Calculations on the I_C defect in cubic diamond (C) with r2SCAN (remark: this charge state isn't settled) yield a Q_Bader(I), q = +3 of 1.74 e, a Q_Bader(I), q = +2 of 1.69 e, a Q_Bader(I), q = +1 of 1.66 e, a Q_Bader(I), q = 0 of 1.64 e, a Q_Bader(I), q = -1 of 1.63 e and a Q_Bader(I), q = -2 of 1.81 e.

With r²SCAN+rVV10, we obtain for I on Se's site in As2Se3 (C2/m) (on the 4i site with 3 As neighbours at a mean 2.58 Å) a Q_Bader(I), q = +1 of -0.20 e and a Q_Bader(I), q = -1 of -0.28 e.